Computed values

- hexagonal CuNiLa2As2 (space group P-6m2, #187): DFT-PBEsol formation energy -1.0 eV/atom
- monoclinic Ti6TeS (space group C2/m, #12), 2/2 SL: MS-B86bl (remark: doubtful: it includes the strain energy of another functional's geometry) formation energy -0.6 eV/atom
- ZrNbC (space group P3m1), 3 + 3 superlattice: DFT-HSE06 density of states within about 0.4 eV of the Fermi level 0.487 states/eV per atom
- trigonal CuYMgP2 (space group P3m1, #156): mBJ electron effective mass 0.53 m_e
- Sr2Ag2Bi2Se3S3 (space group Pm), 1 + 1 superlattice: DFT-HSE06 density 6.013 g/cm³, mean distance to the nearest neighbour 2.758 Å, lattice constant a 8.579 Å, lattice constant b 4.154 Å, lattice constant c 9.086 Å, β of the conventional cell 103.1 °
- B2 HgNd: MVS density of states within about 0.4 eV of the Fermi level 2.636 states/eV per atom, spin polarisation near the Fermi level 77.96 %, largest spin moment on one atom 3.480 μB
- orthorhombic Ni2Co2PtHf (space group Imm2, #44), 1/1 SL: DFT-r2SCAN density of states within about 0.4 eV of the Fermi level 0.829 states/eV per atom, spin polarisation near the Fermi level -56.54 %, largest spin moment on one atom 1.672 μB
- monoclinic Ca4Ba2SeTe5 (space group C2/m, #12): PET-OMAD-S+D3(BJ) (machine-learned potential) elastic Debye temperature 227.5 K
- orthorhombic AlPtCoTi (space group Pmma, #51): PBEsol+DMFT largest lasting moment of a d shell in the paramagnet 0.199 μB, largest instantaneous moment of a d shell 1.602 μB, mass enhancement of the quasiparticles 1.248
- hexagonal AlInSb2 (space group P6_3mc, #186): SevenNet-0 (machine-learned potential) formation energy 0.0 eV/atom
- orthorhombic GaHg2CuSe2S2 (space group Fmm2, #42), 1/1 SL: GAM volume 26 Å³/atom
- rhombohedral HgBaO2 (space group R-3m, #166): DFT-PBEsol median energy of the optical transitions 6.563 eV
- orthorhombic W6MoNb (space group Pmmm, #47), 1/1 SL: DFT-HSE06 formation energy 0.0 eV/atom
- VWBC (space group Pmn21), 1 + 1 superlattice: DFT-r2SCAN density of states within about 0.4 eV of the Fermi level 0.296 states/eV per atom
- orthorhombic Ga2RuNiSc2 (space group Pmma, #51), 1/1 SL: DFT-PBEsol volume 15 Å³/atom
- orthorhombic Pd2V5Nb5 (space group Pmmm, #47), 1/1 SL: DFT-PBEsol reflectance at 589 nm 62.08 %, refractive index at 193 nm 0.851, extinction coefficient at 193 nm 2.423
- orthorhombic Ga4Co6FeMn (space group Cmmm, #65), 1/1 SL: PET-OMat-S (machine-learned potential) formation energy -0.2 eV/atom
- tetragonal TiCo2Si2 (space group I4/mmm, #139): DFT-PBEsol density of states within about 0.4 eV of the Fermi level 0.638 states/eV per atom
- hexagonal NaBC (space group P6_3/mmc, #194): PBE0@PBE computed band gap 2.4 eV
- cubic aluminium niobate (AlNbO4) (space group Fd-3m, #227): PET-MAD-S 1.6 (machine-learned potential) bulk modulus 188 GPa
- cubic Co2LiSi (space group Fm-3m, #225): DFT-PBEsol Poisson's ratio (Hill average) 0.228, longitudinal speed of sound in a polycrystal 7.484 km/s, transverse speed of sound in a polycrystal 4.444 km/s, elastic Debye temperature 683.5 K
- Cr3Si-type Nb3Sb: MS-B86bl formation energy -0.4 eV/atom
- orthorhombic Sc3LaAs4 (space group Cmmm, #65): DFT-r2SCAN density of states within about 0.4 eV of the Fermi level 0.117 states/eV per atom
- tetragonal SnGeSe4 (space group I-4, #82), 1/1 SL: DFT-PBEsol median energy of the optical transitions 4.161 eV